Computed values

HfGe₂O₆ [C2/c], aluminum substituting for hafnium; r2SCAN with HSE06 band edges; 300 K emission peak width (FWHM) for capture of a CBM electron by the 0 charge state: 0.77 eV
kyanite (Al₂SiO₅), magnesium substituting for aluminum, atomic position 2i: 0.45, 0.7, 0.7; DD-RSH-CAM (remark: further charges may be stable); 300 K emission peak width (FWHM) for capture of a CBM electron by the 0 charge state: 0.95 eV